DFT results

1. bare (101) surface of anatase TiO2, ordered monolayer of the thiol C12H23F3S (R-SH → RS* + H*, R = 12,12,12-trifluorododecyl, H* on a surface anion), 2.58 molecules per nm², 1 per cell: optB88-vdW on rev-vdW-DF2 geometries (remark: this kind of calculation missed its lab check; such changes were mostly too negative; protons moved, so the layer isn't quite the equation's product) work function shift ΔΦ on coating (vacuum-level step, excluding band bending) -0.65 eV